DFT-r2SCAN gives Gd3Os (Pnma) a Gd–Os nearest-neighbor distance of 2.76 angstrom.
DFT-r2SCAN predicts that KCuHfSeS2 (Cmcm) has a Cu–S nearest-neighbor distance of 2.27 angstrom, a Cu–Se nearest-neighbor distance of 2.43 angstrom, a Hf–S nearest-neighbor distance of 2.57 angstrom and a K–Se nearest-neighbor distance of 3.26 angstrom.
r2SCAN+rVV10 gives K2CrS4 (Pnma) a Cr–S nearest-neighbor distance of 2.06 angstrom and a K–S nearest-neighbor distance of 3.10 angstrom.
r2SCAN+U predicts that FeTi5(PO4)6 (P1) has a P–O nearest-neighbor distance of 1.49 angstrom, a Ti–O nearest-neighbor distance of 1.86 angstrom and a Fe–O nearest-neighbor distance of 2.00 angstrom.